Crystal  Space group  System  Method  Result
ordered NiSi<sub>0.25</sub>Ge<sub>0.75</sub>  #6  -  PET-OMat-S (machine-learned potential)  ΔH<sub>f</sub> -0.3 eV per atom
Al4P2AsSb  P-42m  -1.2% uniaxial strain along [110]  GGA-PBE  V/N 24 Å³ per atom